First-principles data

- Ba3FeMo2O12 [C2/c]: r2SCAN+U max. atomic moment 1.43 μB, saturation magnetization 0.00 T, energy of the lowest non-ferromagnetic order relative to the ferromagnetic state -1 meV per magnetic atom
- rhombohedral CeYSb2 [R-3m, rhombohedral]: r2SCAN (remark: the magnetic order is undecided) max. atomic moment 1.02 μB, saturation magnetization 0.00 T, Fermi-level spin polarization magnitude 0.00 %
- orthorhombic NiRh3O8 [Fmmm, orthorhombic]: r2SCAN+U (remark: the magnetic order is undecided) max. atomic moment 1.37 μB, saturation magnetization 0.28 T, Fermi-level spin polarization magnitude 46 %, energy of the lowest non-ferromagnetic order relative to the ferromagnetic state 4 meV per magnetic atom
- Gd8Si4O19 [P21]: r2SCAN (remark: the magnetic order is undecided) max. atomic moment 6.88 μB, saturation magnetization 0.00 T, energy of the lowest non-ferromagnetic order relative to the ferromagnetic state -2 meV per magnetic atom
- monoclinic Li15GdCO7 [Cm, monoclinic]: r2SCAN (remark: the magnetic order is undecided) max. atomic moment 6.86 μB, saturation magnetization 0.36 T, energy of the lowest non-ferromagnetic order relative to the ferromagnetic state 0.0 meV per magnetic atom
- hexagonal CsTa8Si8N20 [P-6m2, hexagonal]: r2SCAN (remark: the magnetic order is undecided) max. atomic moment 0.06 μB, saturation magnetization 0.04 T, Fermi-level spin polarization magnitude 64 %
- triclinic Ca4Ni3Cr(P2O7)4 [P1, triclinic]: r2SCAN+U (remark: the magnetic order is undecided) max. atomic moment 3.17 μB, saturation magnetization 0.05 T, energy of the lowest non-ferromagnetic order relative to the ferromagnetic state -2.3 meV per magnetic atom
- Co2ZnSi [P4/mmm]: r2SCAN max. atomic moment 0.62 μB, saturation magnetization 0.00 T, Fermi-level spin polarization magnitude 0.00 %, energy of the lowest non-ferromagnetic order relative to the ferromagnetic state -12.9 meV per magnetic atom
- GdSnI8O23F [P1]: r2SCAN+rVV10 (remark: the magnetic order is undecided) max. atomic moment 6.83 μB, saturation magnetization 0.15 T, energy of the lowest non-ferromagnetic order relative to the ferromagnetic state 0.0 meV per magnetic atom
- monoclinic BaSr4Ni [C2/c, monoclinic]: r2SCAN max. atomic moment 0.17 μB, saturation magnetization 0.01 T, Fermi-level spin polarization magnitude 17 %
- orthorhombic Ba2Sr2NiFeMo2O12 [Pmmm, orthorhombic]: r2SCAN max. atomic moment 3.74 μB, saturation magnetization 0.09 T, Fermi-level spin polarization magnitude 100 %, energy of the lowest non-ferromagnetic order relative to the ferromagnetic state -11 meV per magnetic atom
- orthorhombic Mn11Ge8 [Pnma, orthorhombic]: r2SCAN max. atomic moment 3.58 μB, saturation magnetization 1.42 T, Fermi-level spin polarization magnitude 11 %, energy of the lowest non-ferromagnetic order relative to the ferromagnetic state 17 meV per magnetic atom; vs measured: saturation moment per atom = 0.029 μB (Mn11Cr8 type, ferromagnetic state above 150 K)